First-principles data

Within r2SCAN, Au$_2$CuPS$_4$ [#1] is found to have a largest thickness-shear coupling k² of 6.8 %, a maximum e$_{31}$,f of 0.33 C m⁻² and a maximum harvesting FOM (e$_{31}$,f)²/(ε_0ε_r) of 1.2 GPa.